DFT results

Ge4NF4Cl, ultrathin sheet | HSE06@PBE (remark: doubtful) | E_vac − E_CBM 1.90 eV
BiSbTe3, ultrathin sheet, -0.5% in-plane biaxial strain | GGA-PBE | E_vac − E_CBM 4.21 eV
MoSTe, sheet, +1% biaxial strain in its plane | r²SCAN (remark: doubtful) | E_vac − E_CBM 3.63 eV
SnPtS4, ultrathin sheet, uniaxial ε = +2% along the shortest lattice translation | BLYP | E_vac − E_CBM 4.83 eV
Hf2S3Se, ultrathin sheet | HSE06@PBE | E_vac − E_CBM 4.70 eV
HfTiS2Se2, sheet, +1.5% uniaxial strain along a shortest lattice vector | PW91 | E_vac − E_CBM 5.44 eV
Ge2BiSb3Te8, ultrathin sheet, +1.5% in-plane biaxial strain | PBE0@PBE (remark: doubtful) | E_vac − E_CBM 4.04 eV
MoO3, ultrathin sheet | GGA-PBEsol | E_vac − E_CBM 6.82 eV
MoSeTe, ultrathin sheet, uniaxial ε = +3% along the shortest lattice translation | GGA-PBEsol (remark: doubtful) | E_vac − E_CBM 3.60 eV
NbMo2ReS8, ultrathin sheet | GGA-PBEsol | E_vac − E_CBM 4.46 eV
ScFeCl6, ultrathin sheet, +2% in-plane biaxial strain | rSCAN | E_vac − E_CBM 6.41 eV
GeScSbTe4, ultrathin sheet | PBE+rVV10L (remark: doubtful) | E_vac − E_CBM 5.01 eV
NbReS4, ultrathin sheet, +1.6% in-plane biaxial strain | LDA | E_vac − E_CBM 4.98 eV
GaSe, sheet | PBE+D3(BJ) | E_vac − E_CBM 3.88 eV
TiBr2, ultrathin sheet | PBEsol+SOC | E_vac − E_CBM 4.14 eV
Mg2SnBr6, ultrathin sheet, +1.6% in-plane biaxial strain | HSE03 | E_vac − E_CBM 3.25 eV